Task: estimate the r²SCAN result for Al$_{12}$NbTi$_{3}$ [Im$\bar{3}$m].
Answer: V/N 15.5 Å3/atom